Computed values

[binary-encounter-Bethe (BEB) theory on G0W0 levels//ωB97X-D3(BJ)] gaseous HfCl(OH), name: chloro(hydroxo)hafnium (remark: not checked against measurements; the spin-orbit correction may lower a closed shell slightly too much): total electron-impact ionization cross section at 8 eV = 0.255 Å², total electron-impact ionization cross section at 10 eV = 1.04 Å², total electron-impact ionization cross section at 12 eV = 1.72 Å², total electron-impact ionization cross section at 15 eV = 3.47 Å², total electron-impact ionization cross section at 20 eV = 5.95 Å², total electron-impact ionization cross section at 30 eV = 8.82 Å²